Formula & Case & Theory & Result \\
\hline
Si & substitutional Se dopant, charge +1, spin 1/2, about Td symmetry, nucleus: Si with 3 Si at 2.34 Å and 1 Se at 2.53 Å, with the most spin, mean of 4 alike & HSE & Voronoi atomic spin population ρ 0.114 electrons; s-projected spin magnetization within the atom's PAW sphere 0.003 electrons; p-projected spin magnetization within the atom's PAW sphere 0.039 electrons \\
4H-SiC & C on the Si site complexed with an interstitial H atom, 4H polytype, charge 0, spin 1/2, on the hexagonal site of Si, about Cs symmetry, nucleus: Si with 4 C at 1.88 to 1.94 Å, 3.05 Å from the atom with the most spin, mean of 2 alike & PBEsol on HSE06 geometries & Voronoi atomic spin population ρ 0.016 electrons \\